Calculated properties

With DFT-r2SCAN, we obtain for wurtzite Zn0.67Mg0.33O with Sn on 2.08% of the cation sites and compensating vacancies on 2.08% of the cation sites (stress-free, one quasi-random Zn30Mg16SnO48 cell) (remark: not checked against measurements; linear only in small strains) a piezoelectrically stiffened longitudinal sound velocity along the c axis of 6.22 km/s. With DFT (LDA), we obtain for wurtzite AlN co-doped with Zn (8.33% of cation sites) and Si (8.33% of cation sites) (zero pressure, one Al40Zn4Si4N48 SQS) a piezoelectrically stiffened longitudinal sound velocity along the c axis of 10.49 km/s. With r2SCAN+rVV10, we obtain for wurtzite GaN co-doped with Be (8.33% of cation sites) and Zr (8.33% of cation sites) (zero pressure, one Ga40Be4Zr4N48 SQS) (remark: not checked against measurements) a piezoelectrically stiffened longitudinal sound velocity along the c axis of 7.77 km/s. With DFT-PBEsol, we obtain for wurtzite-type Al0.75Sc0.25N containing 2.08 at.% substitutional phosphorus on an anion basis (zero pressure, one Al36Sc12PN47 SQS) a piezoelectrically stiffened longitudinal sound velocity along the c axis of 9.01 km/s. With DFT-r2SCAN, we obtain for wurtzite ZnO with Li on 4.17% of the cation sites and B on 4.17% of the cation sites (stress-free, one quasi-random Zn44Li2B2O48 cell) (remark: not checked against measurements) a piezoelectrically stiffened longitudinal sound velocity along the c axis of 6.50 km/s. Calculations on wurtzite-structure Al0.75Sc0.25N with 8.33% of its cation sites occupied by La ((0001) film, biaxial strain ε = +2%, one quasi-random cation arrangement in an Al32Sc12La4N48 cell) with DFT-PBEsol (remark: not checked against measurements) yield a piezoelectrically stiffened longitudinal sound velocity along the c axis of 7.91 km/s. With DFT-PBEsol, we obtain for wurtzite AlN co-doped with Ca (16.7% of cation sites) and Hf (16.7% of cation sites) ((0001) film, biaxial strain ε = +2%, one quasi-random cation arrangement in an Al32Ca8Hf8N48 cell) (remark: not checked against measurements) a piezoelectrically stiffened longitudinal sound velocity along the c axis of 6.82 km/s. Calculations on wurtzite AlN with B on 4.17% of the cation sites ((0001) film at 0% biaxial strain, one quasi-random Al46B2N48 cell) with DFT-r2SCAN (remark: not checked against measurements) yield a piezoelectrically stiffened longitudinal sound velocity along the c axis of 11.26 km/s. With DFT-r2SCAN, we obtain for wurtzite-structure GaN with 16.7% of its cation sites occupied by B ((0001) film, biaxial strain ε = -2%, one quasi-random cation arrangement in a Ga40B8N48 cell) (remark: not checked against measurements) a piezoelectrically stiffened longitudinal sound velocity along the c axis of 8.49 km/s. With DFT-PBEsol, we obtain for wurtzite Zn0.67Mg0.33O with Ca on 8.33% of the cation sites (stress-free, one quasi-random Zn28Mg16Ca4O48 cell) (remark: not checked against measurements) a piezoelectrically stiffened longitudinal sound velocity along the c axis of 6.49 km/s. Calculations on Ca/O co-substituted wurtzite Al0.75Sc0.25N (2.08% of cation sites Ca, 2.08% of anion sites O) (zero pressure, one Al35Sc12CaN47O SQS) with DFT (LDA) yield a piezoelectrically stiffened longitudinal sound velocity along the c axis of 9.02 km/s. With r2SCAN+rVV10, we obtain for wurtzite-structure AlN with 16.7% of its cation sites occupied by Y ((0001) film, biaxial strain ε = +1%, one quasi-random cation arrangement in an Al40Y8N48 cell) (remark: not checked against measurements) a piezoelectrically stiffened longitudinal sound velocity along the c axis of 9.20 km/s. Calculations on wurtzite GaN with Si on 12.5% of the cation sites and compensating vacancies on 4.17% of the cation sites (stress-free, one quasi-random Ga40Si6N48 cell) with DFT (LDA) (remark: not checked against measurements) yield a piezoelectrically stiffened longitudinal sound velocity along the c axis of 8.21 km/s. With DFT (LDA), we obtain for wurtzite-structure GaN with 50% of its cation sites occupied by Lu (zero pressure, one Ga24Lu24N48 SQS) (remark: not checked against measurements) a piezoelectrically stiffened longitudinal sound velocity along the c axis of 4.97 km/s. Calculations on wurtzite GaN with Lu on 16.7% of the cation sites ((0001) film at -3% biaxial strain, one quasi-random Ga40Lu8N48 cell) with DFT-r2SCAN (remark: not checked against measurements) yield a piezoelectrically stiffened longitudinal sound velocity along the c axis of 7.06 km/s. Calculations on wurtzite-structure Al0.75Sc0.25N with 12.5% of its cation sites occupied by La (zero pressure, one Al30Sc12La6N48 SQS) with DFT-PBEsol yield a piezoelectrically stiffened longitudinal sound velocity along the c axis of 7.67 km/s. With DFT-HSE06, we obtain for cation-deficient wurtzite Al0.75Sc0.25N with 4.17% of cation sites vacant to compensate Ti on 12.5% of cation sites (zero pressure, one Al28Sc12Ti6N48 SQS) a piezoelectrically stiffened longitudinal sound velocity along the c axis of 8.24 km/s. Calculations on wurtzite-structure Al0.67Sc0.33N with 25% of its cation sites occupied by Ga (zero pressure, one Al20Sc16Ga12N48 SQS) with r2SCAN+rVV10 yield a piezoelectrically stiffened longitudinal sound velocity along the c axis of 8.05 km/s. With DFT (LDA), we obtain for wurtzite-structure Al0.75Sc0.25N with 8.33% of its cation sites occupied by Y ((0001) film, biaxial strain ε = +3%, one quasi-random cation arrangement in an Al32Sc12Y4N48 cell) (remark: not checked against measurements) a piezoelectrically stiffened longitudinal sound velocity along the c axis of 8.03 km/s. With DFT-PBEsol, we obtain for wurtzite-structure Al0.67Sc0.33N with 16.7% of its cation sites occupied by Y ((0001) film, biaxial strain ε = +2%, one quasi-random cation arrangement in an Al24Sc16Y8N48 cell) (remark: not checked against measurements) a piezoelectrically stiffened longitudinal sound velocity along the c axis of 7.44 km/s. Calculations on wurtzite AlN co-doped with Mg (8.33% of cation sites) and Zr (8.33% of cation sites) ((0001) film, biaxial strain ε = +2%, one quasi-random cation arrangement in an Al40Mg4Zr4N48 cell) with DFT-PBEsol (remark: not checked against measurements) yield a piezoelectrically stiffened longitudinal sound velocity along the c axis of 9.04 km/s. Calculations on P6_3mc AlN ((0001) film, biaxial in-plane strain of +3%) with DFT (LDA) (remark: not checked against measurements) yield a piezoelectrically stiffened longitudinal sound velocity along the c axis of 10.21 km/s. With DFT-HSE06, we obtain for wurtzite AlN co-doped with Li (4.17% of cation sites) and V (4.17% of cation sites) (zero pressure, one Al44Li2V2N48 SQS) a piezoelectrically stiffened longitudinal sound velocity along the c axis of 10.57 km/s. With DFT-r2SCAN, we obtain for wurtzite AlN with Ca on 8.33% of the cation sites and Hf on 8.33% of the cation sites ((0001) film at -3% biaxial strain, one quasi-random Al40Ca4Hf4N48 cell) (remark: not checked against measurements) a piezoelectrically stiffened longitudinal sound velocity along the c axis of 9.44 km/s.